non-crystalline In-Zn oxide of metal composition In:Zn = 2:1, In atom (neighbours O at 2.03, 2.10 and 2.14 Å; nearest metal In at 3.08 Å; 2.28 Å from the defect) with the most spin in its sphere at an O vacancy holding one H (charge 0; as H on metal; the missing O was bonded to 3 In; nearest metals In at 1.8 Å, In at 2.3 Å, In at 2.3 Å, Zn at 3.1 Å and In at 3.5 Å) / r²SCAN (remark: not checked against measurements; a learned potential made the glass; it may ionize in a larger cell; this method's Ga and In couplings were 30 to 70% too small in two measured radicals; the isotropic part lacks core polarization; this form is never the stable one in HSE06) / ¹¹⁵In Fermi contact hyperfine coupling: 2315 MHz / ¹¹⁵In hyperfine coupling tensor principal component (smallest in magnitude): 2247 MHz / A_mid(¹¹⁵In) (hyperfine principal value of intermediate magnitude): 2250 MHz / ¹¹⁵In A-tensor principal value (largest by absolute value): 2447 MHz